{"formula": "clean (100) face of germanium with p(2×2)-ordered buckled dimers", "case": "band of the Mo-Ge stretch of Ge bonded to three Ge and Mo (mixed with the motion of the slab's own bonds; one mode per cell) at the reacting site after the step MoO2Cl* → MoO2* + Cl* (earlier: MoO2Cl2 dissociates at its bond to Cl), cell covering 1.3 square nanometres", "xc": "r2SCAN+rVV10", "remark": "the product may have lower forms", "average length of the stretching bonds [angstrom]": 2.431, "Cartesian IFC between the bonded atoms in the bond direction [eV/Å²]": 11.2, "relative contribution of the named vibration to the band [%]": 56}